First-principles data

YNi3Ga2 in P6/mmm, Sc substituting for Y (6-fold site), 1 in 6 by PET-MAD-S 1.6 (machine-learned potential) → energy of substitution 0.14 eV
CsK3Mg2Pb2 in Pm, Na substituting for Mg, 1 in 8 by HSE06 hybrid DFT (remark: doubtful: it includes the strain energy of another functional's geometry) → energy of substitution 0.48 eV